| compound | case | functional | remark | result |
|---|---|---|---|---|
| decomposition of Si3H8* to SiH3SiHSiH3* + H* over Co/Si-terminated CoSi(100) in the presence of coadsorbed PF3 (4.3 nm⁻²) | 1.17 nm² cell | r2SCAN+rVV10//rev-vdW-DF2 | the same calculation in rev-vdW-DF2 missed its lab check on clean surfaces' barriers; the slab's lower magnetic state isn't used; further bonds break past the saddle | intrinsic activation energy of the surface step, from the adsorbed reactant 1.24 eV; ETS relative to the gas-phase reactant -0.14 eV |
| the reaction SiH2Cl* → SiHCl* + H* on Si/Ti-terminated Ti5Si3(0001) | - | optB88-vdW//rev-vdW-DF2 | the same calculation in rev-vdW-DF2 missed its lab check; the program warned about an electronic state | intrinsic activation energy of the surface step, from the adsorbed reactant 0.37 eV |